Computed values

1. orthorhombic K2PdTe2(100) surface in Immm, 8.0 Å film: PET-OMat-S (machine-learned potential) surface energy 0.51 J m⁻²